Simulation summary

HgCa$_{2}$O$_{2}$Br$_{2}$ in C2/m by DFT (r2SCAN) => n-type DOS effective mass 0.55 mₑ, CB effective density of states at 300 K 1e+19 per cm³, energy separation to the next conduction band 1.96 eV, effective mass of a hole (m*$_{h}$) 1.4 mₑ, hole DOS effective mass 2.2 mₑ, valence-band effective DOS at 300 K 8.3e+19 per cm³
BiInSr in P3m1 by r2SCAN+rVV10 => n-type DOS effective mass 1.0 mₑ, CB effective density of states at 300 K 2.6e+19 per cm³, energy separation to the next conduction band 0.77 eV, effective mass of a hole (m*$_{h}$) 0.20 mₑ, hole DOS effective mass 1.2 mₑ, valence-band effective DOS at 300 K 3.3e+19 per cm³